Computed values

| Formula | System | Theory | Remark | Result |
|---|---|---|---|---|
| Ga at the Σ9 symmetric tilt boundary with GB plane (221) and tilt axis [1-10] in bcc Mo | best interstitial site found, one segregated atom per 0.89 nm² of boundary plane | r²SCAN | this method missed its lab check | segregation energy relative to a substitutional site in bulk Mo (negative = favorable segregation) -0.51 eV |
| Sc at the Mo(110)/TiN(001) coincidence interface | area per solute 0.84 nm², supercell with 12:10 surface cells, rotation angle 26.2°, in-plane strains in TiN of -1.9% and -4.1% | r²SCAN | not checked against measurements; an idealized interface, with no sites tried inside the TiN | energy change on moving the solute from a substitutional site in bulk Mo to the most stable segregation site -0.80 eV |
| antimony at the coincidence-lattice interface between the (110) face of Mo and the (0001) face of Ru | substituting on the most compressed Mo site, solute coverage 1 atom/1.05 nm², coincidence of 15:16 surface cells, twist angle 24.7°, in-plane strain in Ru of 3% and 0.9% | r²SCAN | not checked against measurements; an idealized interface, with no sites tried inside the Ru | segregation energy relative to a substitutional site in bulk Mo (negative = favorable segregation) -0.40 eV |
| copper at the coincidence-lattice interface between the (110) face of Mo and the (0001) face of Ti | substituting on the most compressed Mo site, solute coverage 1 atom/1.05 nm², coincidence of 15:14 surface cells, twist angle 0.4°, in-plane strain in Ti of 1.4% and -0.6% | r²SCAN | not checked against measurements; an idealized interface, with no sites tried inside the Ti; the partner has distorted; may depend strongly on the coverage | segregation energy relative to a substitutional site in bulk Mo (negative = favorable segregation) 0.19 eV |